reaction Ir(EtCp)(cod)* + O* → Ir(cyclo[CCH2CH2CHCHCH2CH2CH])(EtCp)* + OH* on Ir(211), cod: 1,5-cyclooctadiene
functional: harmonic transition-state theory on RPBE//rev-vdW-DF2
remark: an adsorbate's ring lies on the surface, and has nearly left its metal; the barrier may be far too high, as the path may not begin at the reactant's lowest pose
base-10 logarithm of the per-site forward rate constant in s⁻¹ at 200 °C and unit coverages: 1.7
base-10 logarithm of the per-site forward rate constant in s⁻¹ at 300 °C and unit coverages: 3.6
base-10 logarithm of the per-site forward rate constant in s⁻¹ at 400 °C and unit coverages: 5.0
base-10 logarithm of the per-site reverse rate constant in s⁻¹ at 300 °C and unit coverages: -11.1

the reaction CH3CH(CH3)OH* → CH3C(CH3)OH* + H* on Mo(110) precovered with 1.1 PhMe per nm², 1.75 nm² cell
functional: harmonic transition-state theory on RPBE//rev-vdW-DF2
remark: may be too fast, as any rise to the separated fragments isn't counted
200 °C forward rate constant, log10(k/s⁻¹): 1.5
300 °C forward rate constant, log10(k/s⁻¹): 3.4
400 °C forward rate constant, log10(k/s⁻¹): 4.7

elementary step NH$_{3}$* → NH$_{2}$* + H* on CH$_{3}$-covered Ru(0001) with 6.9 preadsorbed CH$_{3}$ per nm², cell cross-section 1.02 nm^2
functional: harmonic transition-state theory on rev-vdW-DF2
remark: this method missed its lab check on clean surfaces' barriers
200 °C forward rate constant, log10(k/s⁻¹): 3.5
300 °C forward rate constant, log10(k/s⁻¹): 5.2
400 °C forward rate constant, log10(k/s⁻¹): 6.5
base-10 logarithm of the per-site reverse rate constant in s⁻¹ at 300 °C and unit coverages: 6.6
log10 of the reactive uptake coefficient at 300 °C, excluding site blocking by the layer: -4.4

reaction Rh(EtCp)(chd)* → Rh(chd)* + (EtCp)* on Rh(211) precovered with 11.2 H per nm², 1.78 nm² cell, chd: 1,3-cyclohexadiene
functional: harmonic transition-state theory on optB88-vdW//rev-vdW-DF2
remark: the same calculation in rev-vdW-DF2 missed its lab check on clean surfaces' barriers; the saddle has no imaginary mode on a rigid slab; an earlier saddle may be higher; may be too fast, as any rise to the separated fragments isn't counted
200 °C forward rate constant, log10(k/s⁻¹): 11.9
300 °C forward rate constant, log10(k/s⁻¹): 12.1
400 °C forward rate constant, log10(k/s⁻¹): 12.3
log10 of the reactive uptake coefficient at 300 °C, excluding site blocking by the layer: 0.0

elementary step MoBr$_{4}$* → MoBr$_{3}$* + Br* on tetragonal MoSi$_{2}$(112) (Si termination) with CH$_{3}$ pre-adsorbed at 6.5 per nm², cell cross-section 1.24 nm^2
functional: harmonic transition-state theory on optB88-vdW//rev-vdW-DF2
remark: the same calculation in rev-vdW-DF2 missed its lab check on clean surfaces' barriers; the surface itself rearranges; the layer rearranges into a higher form than its reference, and a lower one may exist; an adsorbed state may be short-lived; the layer has a lower arrangement that the search missed; may include a further rebuilding of the surface; may be too fast, as any rise to the separated fragments isn't counted
200 °C forward rate constant, log10(k/s⁻¹): -0.6
300 °C forward rate constant, log10(k/s⁻¹): 1.3
400 °C forward rate constant, log10(k/s⁻¹): 2.6

reaction Co(Me-amd)2* → Co(CH3NC(CH2)NCH3)(Me-amd)* + H* on Si-terminated CoSi2(111) precovered with 16.1 Si per nm², 1.49 nm² cell, Me-amd: N,N'-dimethylacetamidinate
functional: harmonic transition-state theory on r2SCAN+rVV10//rev-vdW-DF2
remark: the same calculation in rev-vdW-DF2 missed its lab check on clean surfaces' barriers; may be too fast, as any rise to the separated fragments isn't counted; may be bound too weakly, as this method favours another spin
200 °C forward rate constant, log10(k/s⁻¹): -1.6
300 °C forward rate constant, log10(k/s⁻¹): 0.8
400 °C forward rate constant, log10(k/s⁻¹): 2.4
log10 of the reaction probability per incident gas molecule at 300 °C: 0.0